free-standing Al2O3(100) (θ parent phase, C2/m, thickness of 6 cation layers), indexed on a 11.8 × 2.9 × 5.6 Å cell, 2×1 supercell, 1 × (3 O replaced by 2 N) on each face per 33 Å² cell / r2SCAN+rVV10 (remark: not checked against measurements) / change from the bulk in the spacing between cation layers 1 and 2 (counted from the surface, mean of both faces) 8.6 % / change from the bulk in the spacing between cation layers 2 and 3 (counted from the surface, mean of both faces) 0.3 % / change from the bulk in the spacing between cation layers 3 and 4 (counted from the surface, mean of both faces) 0.1 %
slab model of the tetragonal ZrO2 (101) surface (P42/nmc, free-standing, 5 cation layers), ε∥ = +3% (biaxial), both faces clean, (hkl) in the 3.6 × 3.6 × 5.2 Å setting / r2SCAN+rVV10 (remark: this method missed its lab check; it may have no barrier to the lower form; only metastable) / change from the bulk in the spacing between cation layers 1 and 2 (counted from the surface, mean of both faces) -1.0 %
unsupported 8-cation-layer (011) slab cleaved from ferroelectric o-HfO2 (Pca21), polar axis ∥ c, adsorbate-free / r2SCAN+rVV10 (remark: this method missed its lab check; it may have no barrier to the lower form; only metastable) / change from the bulk in the spacing between cation layers 1 and 2 (counted from the polarization's positive face) -24.8 % / change from the bulk in the spacing between cation layers 2 and 3 (counted from the polarization's positive face) 13.9 % / change from the bulk in the spacing between cation layers 3 and 4 (counted from the polarization's positive face) -4.2 % / change from the bulk in the spacing between cation layers 4 and 5 (counted from the polarization's positive face) 14.7 % / change from the bulk in the spacing between cation layers 5 and 6 (counted from the polarization's positive face) -16.7 % / change from the bulk in the spacing between cation layers 6 and 7 (counted from the polarization's positive face) 15.1 %
a free-standing (101) film of 8 cation layers cut from monoclinic (P21/c) Hf0.5Zr0.5O2, Hf and Zr in alternate planes, with 2 H2O taken up on each face per 41 Å² cell / r2SCAN+rVV10 (remark: not checked against measurements) / change from the bulk in the spacing between cation layers 1 and 2 (counted from the surface, mean of both faces) -5.6 % / change from the bulk in the spacing between cation layers 2 and 3 (counted from the surface, mean of both faces) 3.7 % / change from the bulk in the spacing between cation layers 3 and 4 (counted from the surface, mean of both faces) -0.8 % / change from the bulk in the spacing between cation layers 4 and 5 (counted from the surface, mean of both faces) 2.4 %
a free-standing (0001) film of 6 cation layers cut from wurtzite (P63mc) GaN, 2×2 cell, with 2 × (F⁻ added on the positive face and H⁺ added on the negative face) per 35 Å² cell / r2SCAN+rVV10 (remark: not checked against measurements) / change from the bulk in the spacing between cation layers 1 and 2 (counted from the polarization's positive face) -0.4 % / change from the bulk in the spacing between cation layers 2 and 3 (counted from the polarization's positive face) -0.5 % / change from the bulk in the spacing between cation layers 3 and 4 (counted from the polarization's positive face) -0.6 % / change from the bulk in the spacing between cation layers 4 and 5 (counted from the polarization's positive face) -0.6 % / change from the bulk in the spacing between cation layers 5 and 6 (counted from the polarization's positive face) -0.5 %
(110) slab in vacuum with 8 cation layers cleaved from bulk α-PbO2-type GeO2 (space group Pbcn), clean slab, indexed to a 4.3 × 5.3 × 4.8 Å bulk cell / r2SCAN+rVV10 (remark: this method missed its lab check) / change from the bulk in the spacing between cation layers 1 and 2 (counted from the surface, mean of both faces) -0.7 % / change from the bulk in the spacing between cation layers 2 and 3 (counted from the surface, mean of both faces) -0.3 % / change from the bulk in the spacing between cation layers 3 and 4 (counted from the surface, mean of both faces) -0.1 % / change from the bulk in the spacing between cation layers 4 and 5 (counted from the surface, mean of both faces) 0.0 %